Simulation summary

We ran a collision-limit estimate on r2SCAN-D4//PBE0-D3(BJ) on the gas-phase reaction Cu(MeCp) → Cu + MeCp (remark: not checked against measurements) and found that its log10 of an upper bound on the high-pressure rate constant in s⁻¹ at 200 °C is -5.5, its log10 of an upper bound on the high-pressure rate constant in s⁻¹ at 300 °C is -1.6 and its log10 of an upper bound on the high-pressure rate constant in s⁻¹ at 400 °C is 1.1.

We ran a collision-limit estimate on PBE0-D3(BJ) on the gas-phase reaction WCl5Br → WCl5 + Br (remark: not checked against measurements; spin-orbit coupling is treated only roughly) and found that its log10 of an upper bound on the high-pressure rate constant in s⁻¹ at 200 °C is 0.8, its log10 of an upper bound on the high-pressure rate constant in s⁻¹ at 300 °C is 3.6 and its log10 of an upper bound on the high-pressure rate constant in s⁻¹ at 400 °C is 5.5.

When the gas-phase reaction Li(Me-amd) → Li + Me-amd (Me-amd: N,N'-dimethylacetamidinato) is calculated with a collision-limit estimate on CCSD(T)//PBE0-D3(BJ) (remark: not checked against measurements; the program warned about an electronic state), the log10 of an upper bound on the high-pressure rate constant in s⁻¹ at 200 °C is -26.2, the log10 of an upper bound on the high-pressure rate constant in s⁻¹ at 300 °C is -18.7 and the log10 of an upper bound on the high-pressure rate constant in s⁻¹ at 400 °C is -13.5.

When the gas-phase reaction HfCpF3 → HfCpF2 + F is calculated with a collision-limit estimate on PBE0-D3(BJ) (remark: not checked against measurements), the log10 of an upper bound on the high-pressure rate constant in s⁻¹ at 200 °C is -51.2, the log10 of an upper bound on the high-pressure rate constant in s⁻¹ at 300 °C is -39.1 and the log10 of an upper bound on the high-pressure rate constant in s⁻¹ at 400 °C is -30.6.

When the gas-phase reaction CoF → Co + F is calculated with a collision-limit estimate on r2SCAN-D4//PBE0-D3(BJ) (remark: not checked against measurements), the log10 of an upper bound on the high-pressure rate constant in s⁻¹ at 200 °C is -34.2, the log10 of an upper bound on the high-pressure rate constant in s⁻¹ at 300 °C is -25.5 and the log10 of an upper bound on the high-pressure rate constant in s⁻¹ at 400 °C is -19.4.

We ran a collision-limit estimate on r2SCAN-D4//PBE0-D3(BJ) on the gas-phase reaction MoCl5(py) → MoCl5 + pyridine (py: pyridine) (remark: not checked against measurements) and found that its log10 of an upper bound on the high-pressure rate constant in s⁻¹ at 200 °C is 7.1, its log10 of an upper bound on the high-pressure rate constant in s⁻¹ at 300 °C is 9.1 and its log10 of an upper bound on the high-pressure rate constant in s⁻¹ at 400 °C is 10.5.

We ran a collision-limit estimate on ωB97M-V//PBE0-D3(BJ) on the gas-phase reaction WF6(NHMe2) → WF6 + HNMe2 (remark: not checked against measurements) and found that its log10 of an upper bound on the high-pressure rate constant in s⁻¹ at 200 °C is 11.7 and its log10 of an upper bound on the high-pressure rate constant in s⁻¹ at 300 °C is 12.9.

We ran a collision-limit estimate on PBE0-D3(BJ) on the gas-phase reaction MoCl3(OiPr)2 → MoCl2(OiPr)2 + Cl (remark: not checked against measurements) and found that its log10 of an upper bound on the high-pressure rate constant in s⁻¹ at 200 °C is -13.0, its log10 of an upper bound on the high-pressure rate constant in s⁻¹ at 300 °C is -7.8 and its log10 of an upper bound on the high-pressure rate constant in s⁻¹ at 400 °C is -4.1.